{"compound": "ordered HfS1.5Se0.5", "system": "atomically thin sheet", "method": "r2SCAN meta-GGA", "hole mass (harmonic mean over directions) [m_e]": 0.243}
{"compound": "ordered In2S2.5Se0.5", "space_group": "C2", "system": "-0.5% [100] uniaxial strain", "method": "PET-OMAD-S (machine-learned potential)", "lowest optical phonon at the zone centre (negative if imaginary) [cm⁻¹]": 55.82}